Computed values

When Ba2Sr2BeO5 (P-1) is calculated with r²SCAN, the net moment is 0.00 μB/atom.

We ran HSE06+D3 on (C2H5ON)(As4O6) (C2) and found that its net moment is 0.00 μB/atom.

When Fe14O21·2H2O (C2) is calculated with r2SCAN+U+rVV10, the net moment is 0.00 μB/atom.

When rubidium polyphosphate (RbPO₃) (P2₁2₁2₁, #19) is calculated with an optimally tuned hybrid with spin-orbit coupling, the calculated band gap is 9.48 eV.

When RhTaMoO₇ (P2₁/c, #14) is calculated with r2SCAN+rVV10, the density is 7.26 g/cm³, the energy above competing phases is 18 meV/atom and the cohesive energy is 6.17 eV/atom.

We ran r²SCAN on Al2SiO5 (P42/mnm) and found that its net moment is 0.00 μB/atom.

When Al₂WN₄ (Pc, #7) is calculated with r²SCAN, the net moment is 0.00 μB/atom.

When RuIrO₅ (Cmcm, #63) is calculated with r2SCAN+rVV10, the largest atomic moment is 0.27 μB, the magnetisation is 0.00 T, the size of the spin polarisation at Fermi level is 0.00 % and the lead of parallel spins over the best other order is -8 meV per magnetic atom.

We ran r²SCAN on Zn₃TeS₂ (P3₁, #144) and found that its electronic permittivity by r2SCAN is 6.32.

When NaLiS (P4/nmm, #129) is calculated with AFQMC on cohesion (against r2SCAN+rVV10), the correction by AFQMC to the cohesive energy is 0.00 eV per atom.

When Sc₂Mn₃Al₂B₃ (C2/m, #12) is calculated with r²SCAN, the energy of formation is -0.37 eV/atom.

We ran r²SCAN on the (11-22) surface of HfTi2 (P6/mmm) and found that its surface energy is 2.08 J/m2.

When the (112) surface of Sc2Mn3Fe (Cmcm) is calculated with r²SCAN, the work function is 3.48 eV.

When MgAuInSe₂ (P-3m1, #164) is calculated with r2SCAN+rVV10, the volume is 23.6 Å³/atom.

When NaAuHfO₃ (Cm, #8) is calculated with r²SCAN, the energy of formation is -2.29 eV/atom.

We ran r²SCAN on Nb₂MoZn₆ (Cmc2₁, #36) and found that its net moment is 0.00 μB/atom.

When Mn₃GeP₄ (Cm, #8) is calculated with r²SCAN, the density is 3.70 g/cm³, the energy above competing phases is 212 meV/atom, the cohesive energy is 3.62 eV/atom and the states at Fermi level is 0.26 per eV per atom.

When K₂[B(OH)₃](C₄H₂O₄) (P2₁2₁2₁, #19) is calculated with r²SCAN, the net moment is 0.00 μB/atom.

We ran r²SCAN on Sr₂ZrSe₄ (P6₃/mmc, #194) and found that its volume is 31.0 Å³/atom.

When Ca2Fe3RhAs4 (P42/mcm) is calculated with r²SCAN, the energy of formation is -0.61 eV/atom.

We ran r2SCAN+U on MnMo₂O₄ (Fd-3m, #227) and found that its density is 5.88 g/cm³ and its energy above competing phases is -41 meV/atom.

When Mg₂CdBi₂ (P2/m, #10) is calculated with r2SCAN+rVV10, the shear modulus is 16 GPa and the Young's modulus is 43 GPa.

We ran r²SCAN on Zr₉C (Pc, #7) and found that its volume is 21.4 Å³/atom.

We ran r2SCAN+rVV10 on InAlTe₃ (Cc, #9) and found that its shear modulus is 15 GPa and its Young's modulus is 38 GPa.